DFT results

When Sr₈AgN₄ (R3̄m, no. 166) is calculated with anisotropic Eliashberg theory in r2SCAN, the superconducting temperature by anisotropic Eliashberg theory in r2SCAN, with any correction for spin-orbit coupling is 0.0 K.
We ran anisotropic Eliashberg theory in r2SCAN on Sc₈As₄Se₃ (C2/m, no. 12) and found that its superconducting temperature by anisotropic Eliashberg theory in r2SCAN, with any correction for spin-orbit coupling is 0.0 K.